Calculated properties

Within TASK on r2SCAN geometries, substitutionally Nb-doped MgZnO₂ (Pmc21, 12.5% of Mg sites, 2.6×10²¹ cm⁻³) (neutral dopants arranged periodically in an ordered alloy, fixed undoped r2SCAN cell, without spin-orbit interaction) (remark: not checked against measurements) is found to have a mean energy of the majority-spin Nb d level in the conduction band above the valence band edge of 5.88 eV, a minimum energy of the spin-majority Nb d level in the CB, measured from the valence band maximum of 5.50 eV, an upper edge of the majority-spin Nb d band in the conduction band, above the VBM of 7.19 eV, an occupation of the Nb d level in the conduction band in the majority-spin channel of 0.0 % and a share on Nb of the majority-spin Nb d level in the conduction band of 62 %.